{"formula": "Sn2Si3Ge3", "sg": "Cm", "xc": "optB88-vdW", "remark": "doubtful: it includes the strain energy of another functional's geometry", "energy of mixing from SnSi3 and SnGe3 in the Cm structure [meV/atom]": -0.935}